DFT results

## AgCd2AlO4 (space group I-42m), H in an interstitial position
r2SCAN with HSE06 band edges results
(0/+1) donor level above the valence band: 1.34 eV
(0/+1) donor level below the conduction band: 0.02 eV

## MgGeN2 (space group Cm), Mg monovacancy, at (0.25, 0, 0.75), Wyckoff 2a
hybrid DFT (HSE06) results
remark: further charges may be stable
(0/+2) transition level above the valence band: 0.36 eV
(0/+2) transition level below the conduction band: 2.40 eV
(-1/0) acceptor level above the valence band: 0.68 eV
(-1/0) acceptor level below the conduction band: 2.08 eV
(-2/-1) double acceptor level above the valence band: 1.77 eV
(-2/-1) double acceptor level below the conduction band: 0.99 eV